DFT results

Crystal & Space group & Case & Method & Remark & Result \\
\hline
RuGa2Al6 & P31m & neutral N interstitial, 27-atom cell & LDA & - & electronic DOS in a window of about ±0.4 eV centered on the Fermi energy 0.308 states/eV per atom \\
bcc Fe & - & antimony on a lattice site, 1/32 substitution & AM05 & - & electronic DOS in a window of about ±0.4 eV centered on the Fermi energy 0.927 states/eV per atom; spin polarization P close to the Fermi level 28.35 %; total spin magnetic moment of the cell 67.31 Bohr magnetons; maximum site-projected spin moment 2.227 Bohr magnetons \\
HfVSe4 & No. 11 & - & rVV10 & - & electronic DOS in a window of about ±0.4 eV centered on the Fermi energy 0.467 states/eV per atom; spin polarization P close to the Fermi level 60.79 %; GH 19.72 GPa; VRH Young's modulus 50.32 GPa; maximum site-projected spin moment 1.179 Bohr magnetons; Hill-averaged Poisson ratio 0.276 \\
Sr2Ti2O5 & No. 123 & neutral oxygen vacancy (site 1 of 2), 36 atoms per supercell & r2SCAN+rVV10 & - & electronic DOS in a window of about ±0.4 eV centered on the Fermi energy 0.336 states/eV per atom \\
TiRh2Si & No. 139 & neutral silicon-on-rhodium antisite defect, 32 atoms per supercell & HSE06 & - & electronic DOS in a window of about ±0.4 eV centered on the Fermi energy 0.333 states/eV per atom \\
Nb2WAlC2 & No. 186 & neutral tungsten-on-aluminum antisite defect, 48 atoms per supercell & HSE06 & - & electronic DOS in a window of about ±0.4 eV centered on the Fermi energy 0.317 states/eV per atom \\
Ti3NbAl6Pt6 & Pmm2 & - & r2SCAN+D3(BJ) & - & electronic DOS in a window of about ±0.4 eV centered on the Fermi energy 0.581 states/eV per atom; energy relative to the composition-weighted average of Nb2Al3Pt3 and Ti2Al3Pt3 in their Pmmn forms -13.78 meV atom⁻¹ \\
ZrRhAs & No. 157 & neutral arsenic-on-rhodium antisite defect, 27 atoms per supercell & PBEsol & doubtful: the average over energy may be far from the value at the Fermi level itself, and can even change the other way & electronic DOS in a window of about ±0.4 eV centered on the Fermi energy 0.539 states/eV per atom \\